{"formula": "Ru4Zn2SnGe", "sg": "P4/mmm", "case": "Mg substituting for Sn, 1 in 4", "xc": "PET-OMat-S (machine-learned potential)", "energy of substitution [eV]": 0.57}
{"formula": "Mo3VS3Te5", "sg": "No. 1", "case": "tantalum dopant on a molybdenum site (site 1 of 3), 1 out of 6", "xc": "r²SCAN+rVV10", "energy of substitution [eV]": -0.77}